Calculated properties

According to HSE06 ΔSCF on r²SCAN geometries, a P–vacancy defect pair (P(Si)–V(Si)) in hafnon (hafnium silicate) (charge -3, atom: O with 1 P at 1.54 Å and 2 Hf at 2.19 to 2.40 Å, 1.5 Å from the defect) (remark: such values missed their lab check) has an O 1s core-level shift (CLS) referenced to the ideal bulk crystal of 0.50 eV.

At the r²SCAN+rVV10//rev-vdW-DF2 level, the reaction Rh(Me-amd)(CO)2* + O* → Rh(CO)2* + CH3NC(CH3)(O)NCH3* on Rh(111) precovered with 10.2 O per nm² (1.57 nm² cell, Me-amd: N,N'-dimethylacetamidinate) (remark: the same calculation in rev-vdW-DF2 missed its lab check on clean surfaces' barriers; the barrier may be too high, as the path starts above the reactants' lowest state; DFT didn't follow the whole path; the slab's lower magnetic state isn't used; the clean surface's cell may differ in width; the clean surface's value is doubtful) shows a coverage-induced shift of the transition-state energy from its clean-surface value, both relative to the gas phase of 5.59 eV.

At the rev-vdW-DF2 level, the band of the Hf-N stretch of N bonded to two C and Hf (mixed with the rock of CH3 bonded to C; rock of CH3 bonded to N; the higher in wavenumber of 2 such; 2 modes per cell) at the reacting site after the step N-H* + Hf(NEtMe)4 → N-Hf(NEtMe)3* + HNEtMe on Si(100)-(2×1) surface made up of H–Si–Si–NH₂ dimers with all NH₂ groups on one side of the row (computational cell 1.2 nm² in area) (remark: the product may have lower forms) shows a ⟨d⟩ of the stretching bonds of 2.075 Å.

At the rev-vdW-DF2 level, the reaction AlCl3F* → AlCl2F* + Cl* on Al-terminated D023-ZrAl3(110) (remark: this method missed its lab check; no saddle, as the path falls straight to the products; the top lies below the separated reactants or products) shows a forward barrier on the proposed reaction coordinate, measured from the adsorbed reactant of -0.09 eV.